Task: estimate the r2SCAN meta-GGA result for tetragonal ordered YPt2In0.5Al1.5 (space group P-4m2, no. 115).
Answer: average QTAIM atomic volume of Y 15.6 Å³, average QTAIM atomic volume of Pt 29.3 Å³, average QTAIM atomic volume of In 18.6 Å³ and average QTAIM atomic volume of Al 7.4 Å³

Q: What does r2SCAN+U give for trigonal PuMn2RbBr8 (space group P-3, no. 147)?
A: The depth of the opposite-spin VBM below the overall VBM is 0.39 eV and the opposite-spin conduction band edge above the CBM is 1.63 eV.